Simulation summary

r2SCAN with spin-orbit coupling run on trigonal CaGaSiH (space group P3m1) finished: αR (VBM, r2SCAN) = 0.06 eV Å, valley splitting energy at the top of the valence band with the r2SCAN meta-GGA = 0.000 meV
r2SCAN with spin-orbit coupling run on CuIn2Se3Br (space group P1) finished: αR (VBM, r2SCAN) = 0.32 eV Å, valley splitting energy at the top of the valence band with the r2SCAN meta-GGA = 0.000 meV
r2SCAN with spin-orbit coupling run on orthorhombic AgInTe2 (silver indium telluride) (space group Pmc21) finished: αR (VBM, r2SCAN) = 0.32 eV Å, valley splitting energy at the top of the valence band with the r2SCAN meta-GGA = 0.000 meV
r2SCAN with spin-orbit coupling run on rhombohedral Pb2HfSnO6 (lead hafnium tin oxide) (space group R3) finished: αR (VBM, r2SCAN) = 0.15 eV Å, valley splitting energy at the top of the valence band with the r2SCAN meta-GGA = 0.000 meV
r2SCAN with spin-orbit coupling run on trigonal Pb2InS2Cl (space group P3m1) finished: αR (VBM, r2SCAN) = 0.36 eV Å, valley splitting energy at the top of the valence band with the r2SCAN meta-GGA = 0.000 meV
r2SCAN with spin-orbit coupling run on TlSbSe2 (space group R3m) finished: αR (VBM, r2SCAN) = 1.13 eV Å, valley splitting energy at the top of the valence band with the r2SCAN meta-GGA = 0.000 meV
r2SCAN with spin-orbit coupling run on orthorhombic In2Te3 (indium telluride) (space group Imm2) finished: αR (VBM, r2SCAN) = 0.42 eV Å, valley splitting energy at the top of the valence band with the r2SCAN meta-GGA = 0.000 meV